DFT results

| Compound | Space group | System | Method | Remark | N 1s BE(defective) − BE(pristine), initial state only, 2-atom mean for the lower-valued of 2 kinds of site at 2.8 Å from the defect centre [eV] | Mean N 1s BE shift vs. defect-free bulk in the initial-state approximation (2 atoms 2.8 Å from the defect centre, higher-valued of 2 groups at this distance) [eV] | Initial-state N 1s core-level binding-energy shift relative to the perfect crystal, averaged over 2 atoms 3.1 Å from the defect center [eV] | Initial-state shift in N 1s core-electron binding energy (ΔCEBE) from its perfect-crystal value, for a single atom 3.3 Å from the defect center [eV] | Initial-state N 1s core-level binding-energy shift relative to the perfect crystal, averaged over 2 atoms 3.4 Å from the defect center [eV] | Initial-state shift in N 1s core-electron binding energy (ΔCEBE) from its perfect-crystal value, for a single atom 4.8 Å from the defect center [eV] |
|---|---|---|---|---|---|---|---|---|---|---|
| beta-Si3N4 | No. 176 | P_N, charge state 0, at the N site coordinated by 3 Si at 1.73–1.74 Å | r2SCAN meta-GGA | such values missed their lab check | -0.21 | -0.05 | 0.06 | 0.10 | 0.13 | 0.27 |